Simulation summary

formula; system; method; remark; penetration barrier through the adlayer, relative to the gas-phase molecule [eV]
NbI5 on Si-terminated NbSi2(10-12) with 5.2 I atoms per nm² preadsorbed; surface cell area 1.53 nm²; rev-vdW-DF2; "a rough estimate, and no saddle; the path's top lies elsewhere"; 1.38
TaF5 adsorbed on the Al-terminated (110) face of Al3Ta after preadsorption of 5.0 C2H5 species per nm²; surface cell area 1.4 nm²; optB88-vdW//rev-vdW-DF2; "a rough estimate, and no saddle; the path's top lies elsewhere"; 0.60